Calculated properties

TaCo2Ru [#123] was studied in RPA@r²SCAN, where its energy of mixing from TaCo3 and TaRu3 in the Pm-3m structure equals -9.683 meV/atom. Within RPA@r²SCAN, Ta2CoRu5 [#139] is found to have an energy of mixing from TaCo3 and TaRu3 in the Pm-3m structure of 13.74 meV/atom.